Calculated properties

DFT-PBEsol predicts that a Si dopant on a Ru site in cubic ruthenium aluminide (space group Pm3̄m) (remark: not checked against measurements) has a formation energy relative to that of Si's most stable site (extreme Ru-rich limit, where a native defect costs no energy) of 3.26 eV, a formation energy relative to that of Si's most stable site (extreme Al-rich limit, where a native defect costs no energy) of 0.99 eV and a formation energy relative to that of Si's most stable site (chemical potentials midway between their two extremes) of 2.12 eV.
DFT-r2SCAN predicts that a Si dopant on a Cu site in monoclinic AlCu (space group C2/m) (the 2a Cu site, cell with β = 125°) (remark: not checked against measurements) has a formation energy relative to that of Si's most stable site (extreme Cu-rich limit, where a native defect costs no energy) of 0.73 eV, a formation energy relative to that of Si's most stable site (extreme Al-rich limit, where a native defect costs no energy) of 0.00 eV and a formation energy relative to that of Si's most stable site (chemical potentials midway between their two extremes) of 0.28 eV.
RPBE predicts that a Si dopant on an Al site in tetragonal copper dialuminide (space group I4/mcm) (remark: not checked against measurements) has a formation energy relative to that of Si's most stable site (extreme Cu-rich limit, where a native defect costs no energy) of 0.00 eV, a formation energy relative to that of Si's most stable site (extreme Al-rich limit, where a native defect costs no energy) of 0.35 eV and a formation energy relative to that of Si's most stable site (chemical potentials midway between their two extremes) of 0.00 eV.
DFT-r2SCAN predicts that a Si dopant on an Al site in cubic rhodium aluminide (space group Pm3̄m) (remark: not checked against measurements) has a formation energy relative to that of Si's most stable site (extreme Rh-rich limit, where a native defect costs no energy) of 0.00 eV, a formation energy relative to that of Si's most stable site (extreme Al-rich limit, where a native defect costs no energy) of 0.00 eV and a formation energy relative to that of Si's most stable site (chemical potentials midway between their two extremes) of 0.00 eV.
RPBE predicts that a Si dopant on an Al site in tetragonal zirconium trialuminide (space group I4/mmm) (the 4e Al site, D023 structure) (remark: not checked against measurements) has a formation energy relative to that of Si's most stable site (extreme Al-rich limit, where a native defect costs no energy) of 0.00 eV, a formation energy relative to that of Si's most stable site (extreme Zr-rich limit, where a native defect costs no energy) of 0.00 eV and a formation energy relative to that of Si's most stable site (chemical potentials midway between their two extremes) of 0.00 eV.
DFT-r2SCAN predicts that a Si dopant on an Al site in tetragonal titanium trialuminide (space group I4/mmm) (the 2b Al site, D022 structure) (remark: not checked against measurements) has a formation energy relative to that of Si's most stable site (extreme Al-rich limit, where a native defect costs no energy) of 0.00 eV, a formation energy relative to that of Si's most stable site (extreme Ti-rich limit, where a native defect costs no energy) of 0.00 eV and a formation energy relative to that of Si's most stable site (chemical potentials midway between their two extremes) of 0.00 eV.
DFT-r2SCAN gives a Si dopant on an Al site in tetragonal Al₃Ru₂ (space group I4/mmm) (the 4e Al site) (remark: not checked against measurements) a formation energy relative to that of Si's most stable site (extreme Ru-rich limit, where a native defect costs no energy) of 0.00 eV, a formation energy relative to that of Si's most stable site (extreme Al-rich limit, where a native defect costs no energy) of 0.00 eV and a formation energy relative to that of Si's most stable site (chemical potentials midway between their two extremes) of 0.00 eV.
RPBE gives a Si dopant on an Al site in trigonal Al₃Ni₂ (space group P3̄m1) (the 2d Al site) (remark: not checked against measurements) a formation energy relative to that of Si's most stable site (extreme Ni-rich limit, where a native defect costs no energy) of 0.03 eV, a formation energy relative to that of Si's most stable site (extreme Al-rich limit, where a native defect costs no energy) of 0.09 eV and a formation energy relative to that of Si's most stable site (chemical potentials midway between their two extremes) of 0.03 eV.